{"formula": "monoclinic HfO2", "sg": "P21/c", "case": "In on Hf's site next to Sc on Hf's site, charge -1, spin 1/2, about C1 symmetry, nucleus: O with 2 Hf at 2.05 to 2.07 Å and 1 Sc at 2.15 Å, 2.4 Å from the atom with the most spin", "xc": "r²SCAN on HSE06 geometries", "remark": "a lower, rearranged state exists; in a test radical the isotropic part was over 25% off the all-electron value", "isotropic ¹⁷O hyperfine coupling a [MHz]": -50.2, "axial ¹⁷O hyperfine coupling b (A∥ = a + 2b) [MHz]": -38.1}
{"formula": "α-alumina", "sg": "R-3c", "case": "yttrium incorporated on the aluminum sublattice adjacent to lanthanum incorporated on the aluminum sublattice (YAl–LaAl), charge +2, spin 1, about C1 symmetry, nucleus: O with 3 Al at 1.86 to 1.92 Å, 1 O at 2.11 Å and 1 La at 2.24 Å, 2.11 Å from the atom with the most spin", "xc": "PBEsol on HSE06 geometries", "isotropic ¹⁷O hyperfine coupling a [MHz]": -22.5, "axial ¹⁷O hyperfine coupling b (A∥ = a + 2b) [MHz]": -23.8, "quadrupole coupling eQVzz/h of ¹⁷O [MHz]": -3.52, "net spin on the atom (in its Voronoi cell) [electrons]": 0.289}